Calculated properties

gallium arsenide (GaAs) (F4̄3m), Te_As at the (110) APB, after in-plane rigid-body translation from the ideal structure, charge state +1, relative to the same site in the bulk by HSE06 on r²SCAN geometries (VASP) (remark: not checked against measurements) => site energy (1.1 Å from the fault's middle, beside 1 As and 3 Ga) 0.188 eV, site energy (3.0 Å from the fault's middle, beside 4 Ga) 0.006 eV, site energy (5.0 Å from the fault's middle, beside 4 Ga) 0.002 eV
germanium (Ge) (Fd3̄m), gallium on a germanium site at a coherent twin boundary (CTB) on (111), charge state -1, relative to its bulk site by HSE06 on r²SCAN geometries (VASP) (remark: not checked against measurements) => site energy (1.2 Å from the fault's middle, in hexagonal stacking) 0.010 eV, site energy (2.1 Å from the fault's middle, in cubic stacking) 0.016 eV, site energy (4.5 Å from the fault's middle, in cubic stacking) 0.001 eV
silicon (Si) (Fd3̄m), Fe interstitial at an extrinsic (111) SF, charge state 0, relative to its most stable bulk site by r²SCAN (VASP) (remark: not checked against measurements) => site energy (0.4 Å from the fault's middle, beside 4 Si) 0.038 eV, site energy (1.6 Å from the fault's middle, beside 6 Si) 0.508 eV, site energy (2.0 Å from the fault's middle, beside 6 Si) 0.620 eV, site energy (3.1 Å from the fault's middle, beside 2 Si) -0.003 eV, site energy (12.6 Å from the fault's middle, beside 6 Si) 0.662 eV, site energy (13.0 Å from the fault's middle, beside 4 Si) 0.001 eV
silicon carbide (SiC) (P6₃mc), interstitial lithium atom at a (0001) triple Shockley fault (3SSF) with (5,3) stacking, 4H crystal, Zhdanov numbers ordered toward the Si face, Q = +1, vs. the same defect at its minimum-energy bulk position on the energetically favored side of the polar fault by PBEsol on rescaled r²SCAN geometries (VASP) (remark: not checked against measurements; uncertain by about 0.01 eV from the potential step across the fault) => site energy (2.2 Å from the fault's middle towards the anion face, beside 4 C) 0.128 eV, site energy (4.7 Å from the fault's middle towards the anion face, beside 4 C) 0.064 eV